SiMe3Cl adsorbed on bare monoclinic HfO2(001), coverage 0.95 per nm², reacted: split into SiC3H9 (on O) and Cl (on Hf), 1 Si-Cl bond opened; HSE06-D3//r2SCAN+rVV10 (remark: not checked against measurements; the surface is metastable, as it has a lower form; other products may be lower); reactive adsorption energy from the gas (negative if exothermic): -3.29 eV